Simulation summary

Q: What does PET-OMat-S (machine-learned potential) give for rhombohedral Co-Ni-Ag compound CoNi2Ag [#166]?
A: The Hill shear modulus is 61.97 GPa, the Young's modulus (Voigt–Reuss–Hill average) is 164.5 GPa, the C11 is 278.8 GPa, the C12 is 126.0 GPa, the C13 is 88.89 GPa and the C33 is 267.7 GPa.

Q: What does DFT (r2SCAN) give for tetragonal Sr3Sc2O5S [#123] (+1.5% biaxial strain in the (001) plane)?
A: The volume is 16.5 Å³ per atom.

Q: What does DD-r2SCANH give for MgZnI2 [P63/mmc]?
A: The calculated band-gap energy is 3.65 eV.

Task: estimate the DFT (r2SCAN) result for orthorhombic Sr2Au2ZnSi5 (strontium gold zinc silicide) [#38] (+1% uniaxial strain along [100]) (remark: without LO-TO splitting).
Answer: highest optical phonon frequency at Γ 351 1/cm

Task: estimate the DFT (r2SCAN) result for rhombohedral Ir-Ni compound Ir4Ni [#166] (-3% biaxial strain in the (0001) plane).
Answer: perpendicular strain ε_⊥ along the (0001) normal 1.827 %

Task: estimate the DFT (r2SCAN) result for cubic Y-Sc-Ir-Ni compound YScIrNi [#216].
Answer: heat of formation -0.70 eV/atom

Q: What does vdW-DF-cx give for monoclinic Pb2Cd2SSe3 [#6] (remark: doubtful: it includes the strain energy of another functional's geometry)?
A: The heat of formation is -0.53 eV/atom.

Q: What does MACE-MPA-0+D3(BJ) (machine-learned potential) give for Ag2Al2S3Se [C2]?
A: The incompressibility is 62 GPa.